Relaxed structures from a DFT study of the reaction Ti(NMe2)4 → Ti(NMe2)3* + NMe2* (dissociative adsorption) on bare GaAs(110)

They can include metastable forms and reference structures, such as a clean host or a free molecule. Learned potentials proposed many of the starting structures, and made any amorphous part.

A slab (As30C8Ga30H24N4Ti), relaxed in r2SCAN+rVV10 with the first 24 atoms held:
97
Lattice="11.9803 0 0 0 11.2952 0 0 0 27.5" pbc="T T F"
As 1.997 1.584 6
As 5.99 1.583 6
As 9.984 1.584 6
As 1.997 7.231 6
As 5.99 7.231 6
As 9.984 7.231 6
Ga 0 0.397 6.671
Ga 3.993 0.396 6.671
Ga 7.987 0.396 6.671
Ga 0 6.044 6.671
Ga 3.993 6.044 6.671
Ga 7.987 6.044 6.671
Ga 1.996 2.787 8.159
Ga 5.99 2.787 8.159
Ga 9.984 2.787 8.159
As 0 4.211 8.239
As 3.993 4.21 8.239
As 7.987 4.21 8.239
Ga 1.997 8.434 8.158
Ga 5.99 8.434 8.159
Ga 9.984 8.434 8.158
As 0 9.858 8.238
As 3.993 9.858 8.238
As 7.987 9.858 8.238
Ga 3.995 0.034 10.205
Ga 7.978 0.043 10.202
Ga 11.976 0.044 10.199
As 5.983 1.474 10.246
As 9.98 1.468 10.239
Ga 7.992 5.607 10.249
As 2.001 7.026 10.198
As 5.99 7.018 10.194
As 9.988 7.033 10.203
As 1.998 1.47 10.253
Ga 0.004 5.598 10.281
Ga 3.993 5.583 10.308
As 4.02 9.798 12.112
As 7.978 9.84 12.12
As 11.956 9.839 12.121
Ga 6.007 8.391 12.206
Ga 9.966 8.433 12.207
Ga 1.981 8.467 12.164
Ga 10.014 2.808 12.331
As 7.991 4.217 12.293
Ga 2.013 2.797 12.365
Ga 5.966 2.807 12.351
As 0.011 4.263 12.353
As 3.991 4.264 12.41
Ga 4.075 0.256 13.712
Ga 8.005 0.305 13.731
Ga 11.979 0.295 13.738
Ga 7.974 6.119 13.802
Ga 11.891 6.006 14.13
Ga 3.976 6.002 14.212
As 1.958 7.339 14.281
As 2.06 1.345 14.406
As 6.024 1.466 14.448
As 9.989 1.478 14.44
As 6.013 7.356 14.404
As 9.923 7.396 14.402
H 0.054 3.268 15.005
H 1.627 3.833 15.514
H 3.616 3.328 15.775
C 0.573 3.787 15.814
H 5.237 3.974 16.024
N 0.032 5.13 16.016
H 10.051 4.369 16.187
N 3.699 5.413 16.193
C 4.196 4.04 16.365
H 1.369 9.657 16.513
H 0.481 3.17 16.709
C 10.736 5.031 16.731
H 2.95 8.924 16.733
Ti 1.727 6.023 16.784
H 10.266 6.008 16.822
H 5.546 6.206 16.896
H 4.196 7.322 16.992
C 4.474 6.272 17.107
C 1.971 9.036 17.193
H 11.303 8.404 17.306
H 4.173 3.734 17.414
N 1.333 7.758 17.409
H 10.901 4.608 17.729
H 2.081 3.16 17.877
C 0.018 7.921 18.006
H 4.302 5.965 18.145
H 2.082 9.576 18.144
H 11.58 6.959 18.303
N 1.794 5.164 18.517
C 1.934 3.741 18.784
H 0.081 8.544 18.908
H 1.048 3.347 19.303
H 2.797 3.555 19.439
H 1.743 6.94 19.648
C 1.798 5.865 19.791
H 0.957 5.545 20.423
H 2.717 5.64 20.351

A slab (As30C8Ga30H24N4Ti), relaxed in r2SCAN+rVV10 with the first 24 atoms held:
97
Lattice="11.9803 0 0 0 11.2952 0 0 0 27.5" pbc="T T F"
As 1.997 1.584 6
As 5.99 1.583 6
As 9.984 1.584 6
As 1.997 7.231 6
As 5.99 7.231 6
As 9.984 7.231 6
Ga 0 0.397 6.671
Ga 3.993 0.396 6.671
Ga 7.987 0.396 6.671
Ga 0 6.044 6.671
Ga 3.993 6.044 6.671
Ga 7.987 6.044 6.671
Ga 1.996 2.787 8.159
Ga 5.99 2.787 8.159
Ga 9.984 2.787 8.159
As 0 4.211 8.239
As 3.993 4.21 8.239
As 7.987 4.21 8.239
Ga 1.997 8.434 8.158
Ga 5.99 8.434 8.159
Ga 9.984 8.434 8.158
As 0 9.858 8.238
As 3.993 9.858 8.238
As 7.987 9.858 8.238
Ga 3.988 0.003 10.228
Ga 7.992 0.003 10.228
As 1.995 1.435 10.233
As 5.99 1.432 10.234
As 9.986 1.435 10.233
Ga 0 5.643 10.234
Ga 3.992 5.642 10.235
Ga 7.988 5.642 10.235
As 1.996 7.078 10.235
As 5.99 7.074 10.216
As 9.984 7.078 10.234
Ga 0 11.292 10.236
As 0 4.196 12.222
As 3.999 4.213 12.234
As 7.981 4.213 12.234
As 0 9.858 12.234
As 3.986 9.861 12.213
As 7.994 9.861 12.212
Ga 2.004 2.786 12.309
Ga 5.99 2.782 12.312
Ga 9.976 2.785 12.309
Ga 1.994 8.429 12.311
Ga 9.985 8.429 12.309
Ga 5.99 8.454 12.258
Ga 0 0.398 13.801
Ga 3.99 0.381 13.797
Ga 7.991 0.38 13.798
Ga 0.001 6.027 13.784
Ga 3.999 6.033 13.824
Ga 7.983 6.034 13.822
As 5.991 7.271 14.398
As 2.001 1.582 14.472
As 5.99 1.567 14.468
As 9.979 1.582 14.473
As 1.987 7.214 14.465
As 9.994 7.215 14.464
H 4.702 4.592 15.656
H 7.255 4.58 15.662
H 4.963 9.773 15.791
H 3.207 9.57 15.907
H 8.723 9.569 15.873
H 6.97 9.836 15.864
C 4.138 9.646 16.496
C 7.829 9.657 16.516
C 4.784 4.883 16.733
C 7.176 4.877 16.736
H 3.895 5.465 16.99
H 8.067 5.456 16.99
N 5.981 5.627 16.993
H 4.066 10.562 17.105
H 7.967 10.55 17.146
H 4.752 3.928 17.278
H 7.204 3.926 17.288
N 4.332 8.469 17.312
N 7.639 8.465 17.309
Ti 5.985 7.494 17.548
H 9.696 8.059 17.531
H 2.274 8.098 17.578
C 8.797 8.216 18.145
C 3.185 8.253 18.174
H 8.645 7.329 18.762
H 3.336 7.376 18.805
H 3.004 9.118 18.831
H 9.002 9.065 18.815
N 5.99 7.174 19.432
H 5.984 5.09 19.54
H 5.991 9.261 19.674
C 6.006 5.956 20.201
C 6.007 8.35 20.277
H 6.907 5.888 20.831
H 5.141 5.896 20.88
H 5.135 8.376 20.948
H 6.907 8.38 20.909

A slab (As30C8Ga30H24N4Ti), relaxed in r2SCAN+rVV10 with the first 24 atoms held:
97
Lattice="11.9803 0 0 0 11.2952 0 0 0 27.5" pbc="T T F"
As 1.997 1.584 6
As 5.99 1.583 6.001
As 9.984 1.584 6
As 1.997 7.231 6
As 5.99 7.231 6
As 9.984 7.231 6
Ga 0 0.397 6.671
Ga 3.993 0.396 6.671
Ga 7.987 0.396 6.671
Ga 0 6.044 6.671
Ga 3.993 6.044 6.671
Ga 7.987 6.044 6.671
Ga 1.996 2.787 8.159
Ga 5.99 2.787 8.159
Ga 9.984 2.787 8.159
As 0 4.211 8.239
As 3.993 4.21 8.238
As 7.987 4.21 8.238
Ga 1.997 8.434 8.158
Ga 5.99 8.434 8.159
Ga 9.984 8.434 8.158
As 0 9.858 8.238
As 3.994 9.858 8.238
As 7.987 9.858 8.238
Ga 0.005 0.023 10.215
Ga 3.992 0.017 10.216
Ga 7.993 0.03 10.209
As 2.006 1.459 10.249
As 5.986 1.454 10.243
As 9.989 1.452 10.229
Ga 0.003 5.626 10.241
Ga 7.978 5.624 10.239
As 2.002 7.048 10.211
As 5.98 7.048 10.207
As 9.978 7.05 10.219
Ga 3.99 5.596 10.3
Ga 1.995 8.422 12.243
Ga 6.007 8.443 12.221
As 3.993 9.829 12.165
As 11.97 9.828 12.156
As 7.994 9.863 12.162
Ga 5.946 2.804 12.331
Ga 9.978 2.791 12.311
As 0.011 4.192 12.251
As 7.973 4.206 12.257
Ga 9.975 8.429 12.257
Ga 2.04 2.798 12.35
As 4 4.291 12.4
Ga 11.923 0.321 13.739
Ga 3.972 0.323 13.755
Ga 7.978 0.355 13.76
Ga 0.004 6.058 13.773
Ga 8.001 6.091 13.767
Ga 4.057 6.02 14.234
As 1.945 1.445 14.44
As 5.969 1.498 14.448
As 1.964 7.287 14.389
As 10.001 7.257 14.441
As 6.082 7.379 14.387
As 9.966 1.541 14.455
H 3.596 3.284 15.594
H 5.846 4.153 15.704
H 2.207 4.356 15.775
H 4.779 9.642 15.82
H 3.092 9.147 16.035
N 4.085 5.268 16.141
C 3.186 4.106 16.188
C 5.44 4.799 16.491
H 6.116 5.646 16.622
C 4.007 9.41 16.57
H 0.064 5.978 16.786
H 0.352 8.476 16.792
H 3.062 3.734 17.215
H 3.822 10.319 17.16
H 6.497 8.814 17.321
H 5.411 4.208 17.411
N 4.457 8.324 17.426
Ti 3.454 6.724 17.576
C 0.665 5.964 17.708
N 1.603 7.066 17.736
C 0.925 8.345 17.721
H 1.174 5 17.765
H 1.637 9.165 17.807
C 5.705 8.676 18.07
H 11.948 6.024 18.554
H 0.224 8.412 18.564
H 5.601 9.618 18.626
H 6.022 7.908 18.773
H 5.99 5.841 18.909
N 3.899 5.872 19.225
C 5.251 5.592 19.669
H 5.374 4.528 19.913
H 1.935 5.732 19.964
C 2.954 5.496 20.26
H 3.018 4.421 20.48
H 5.491 6.166 20.575
H 3.169 6.031 21.195
